DFT results

At the RPBE ΔSCF on r²SCAN+rVV10 geometries level, an N atom (bonded to 2 C and Zr) of intact adsorbed ZrCp(NMe2)3 on bare Al(111) (coverage 0.91 per nm²) (remark: its lab check passed, but had no case like this; partly dissociated, with a bond stretched by over 18%; the hole is probably overscreened in this small cell; a charge-transfer final state, so the main line may lie higher) shows a core-level N 1s binding energy (from the Fermi level, calibrated to one measured line) of 398.30 eV.